{"compound": "interstitial O solute at the asymmetric 52.2° Σ75 (3 -4 0)/(2 -11 10) boundary in fcc Rh", "system": "site at rank 52 of 164 in descending stability according to a machine-learned interatomic potential, solute atoms per area 0.92 nm⁻²", "method": "PBEsol + Landauer transport", "remark": "the same calculation in r2SCAN missed its lab check on pure metals' clean boundaries; the solute changed the boundary's structure", "impurity-induced excess boundary resistance (resistance × area) [fΩ m²]": 0, "area-normalized resistance [fΩ m²]": 0.423, "average probability that an electron coming from the (3 -4 0) grain is reflected [%]": 49.8, "average probability that an electron coming from the (2 -11 10) grain is reflected [%]": 49.2, "Landauer conductance per unit area [×10¹⁵ S/m²]": 1.169}
{"compound": "Zn at the Σ9 (221)[1-10] symmetric tilt grain boundary in bcc Mo", "system": "substituting for Mo, 1.12 solute atoms per nm²", "method": "PBEsol + Landauer transport", "remark": "the same calculation in r2SCAN missed its lab check on pure metals' clean boundaries; may not be converged", "impurity-induced excess boundary resistance (resistance × area) [fΩ m²]": -0.020, "area-normalized resistance [fΩ m²]": 0.825, "R̄ [%]": 50.5, "Landauer conductance per unit area [×10¹⁵ S/m²]": 0.6123}
{"compound": "Mo_Al substitution at the Σ3 (112)[1-10] STGB in CsCl-type RuAl", "system": "segregant areal density 2.29 nm^-2", "method": "PBEsol + Landauer transport", "remark": "the same calculation in r2SCAN missed its lab check on pure metals' clean boundaries; may not be converged", "impurity-induced excess boundary resistance (resistance × area) [fΩ m²]": 0.168, "area-normalized resistance [fΩ m²]": 0.790, "R̄ [%]": 51.9, "Landauer conductance per unit area [×10¹⁵ S/m²]": 0.6573}
{"compound": "H atom in an interstitial site of the asymmetric 70° (10 -6 -4 1)/(8 -6 -2 -9) GB in hcp Ru", "system": "site at rank 36 of 112 in descending stability according to a machine-learned interatomic potential, solute atoms per area 0.99 nm⁻²", "method": "LAK + Landauer transport", "remark": "the same calculation in r2SCAN missed its lab check on pure metals' clean boundaries", "impurity-induced excess boundary resistance (resistance × area) [fΩ m²]": 0.006, "area-normalized resistance [fΩ m²]": 0.771, "average probability that an electron coming from the (10 -6 -4 1) grain is reflected [%]": 52.0, "average probability that an electron coming from the (8 -6 -2 -9) grain is reflected [%]": 57.8, "Landauer conductance per unit area [×10¹⁵ S/m²]": 0.7121}
{"compound": "Ti at the Σ9 (114)[1-10] symmetric tilt grain boundary in fcc Cu", "system": "substituting for Cu, 0.92 solute atoms per nm²", "method": "r²SCAN + Landauer transport", "remark": "this method missed its lab check on pure metals' clean boundaries; a lower structure may exist; may not be converged", "impurity-induced excess boundary resistance (resistance × area) [fΩ m²]": 0.148, "area-normalized resistance [fΩ m²]": 0.266, "R̄ [%]": 23.1, "Landauer conductance per unit area [×10¹⁵ S/m²]": 0.8698}
{"compound": "Si substituting for Cu at the (101)[010] symmetric tilt grain boundary in θ-CuAl2", "system": "segregant areal density 4.34 nm^-2", "method": "PBEsol + Landauer transport", "remark": "the same calculation in r2SCAN missed its lab check on pure metals' clean boundaries; a lower structure of the clean boundary exists; the solute hardly binds there; the solute's site lies off the boundary plane; may not be converged", "impurity-induced excess boundary resistance (resistance × area) [fΩ m²]": 0.181, "area-normalized resistance [fΩ m²]": 0.818, "R̄ [%]": 45.3, "Landauer conductance per unit area [×10¹⁵ S/m²]": 0.5534}
{"compound": "P substituting for Al at the Σ3 (112)[1-10] symmetric tilt grain boundary in L12 Al3Sc", "system": "1.22 solute atoms per nm²", "method": "PBEsol + Landauer transport", "remark": "the same calculation in r2SCAN missed its lab check on pure metals' clean boundaries; may not be converged", "impurity-induced excess boundary resistance (resistance × area) [fΩ m²]": -0.010, "area-normalized resistance [fΩ m²]": 1.73, "R̄ [%]": 49.4, "Landauer conductance per unit area [×10¹⁵ S/m²]": 0.2857}
{"compound": "Co in bcc W (at the Σ7 (321)[-111] STGB)", "system": "solute in place of W, solute density per area 1.06 nm⁻²", "method": "LDA + Landauer transport", "remark": "the same calculation in r2SCAN missed its lab check on pure metals' clean boundaries; what a magnetic solute adds depends strongly on the functional; the functionals differ on the solute's moment; may not be converged; its magnetic state is unsure", "impurity-induced excess boundary resistance (resistance × area) [fΩ m²]": 0.050, "area-normalized resistance [fΩ m²]": 1.11, "R̄ [%]": 51.4, "Landauer conductance per unit area [×10¹⁵ S/m²]": 0.4627}